a-SiCN:H (21 at.% H, Si46N32C26H28), reaction Si-N + NH3 → Si-NH2 + H-N of one molecule with one Si-N bond, for one typical Si–N bond of length 1.81 Å, Si bound to 3 N and 1 C, departing N bound to 3 Si, Si–N–Si angles of 113° and 121° to this bond
functional: r2SCAN+rVV10
remark: this method missed its lab check on reaction energies; the glass is a bond-switching model; other bonds change too; this glass's gap and easiest reactions may be those of defects
free energy of reaction (each gas at 1 bar, 25 °C): 2.35 eV
free energy of reaction (each gas at 1 bar, 400 °C): 3.03 eV
free energy of reaction (each gas at 1 bar, 900 °C): 3.89 eV

amorphous SiBCN with 8% H (modelled as Si28B24N54C8H10), reaction B-N + H2 → B-H + H-N of one molecule with one B-N bond, at one 1.46 Å bond picked as typical, with the attacked B bonded to 2 N and 1 C, and the leaving N to 2 B and 1 Si at angles of 113° and 137° to the bond
functional: r2SCAN+rVV10
remark: this method missed its lab check on reaction energies; the glass is a bond-switching model; this glass's gap and easiest reactions may be those of defects
free energy of reaction (each gas at 1 bar, 25 °C): 0.30 eV
free energy of reaction (each gas at 1 bar, 400 °C): 0.79 eV
free energy of reaction (each gas at 1 bar, 900 °C): 1.45 eV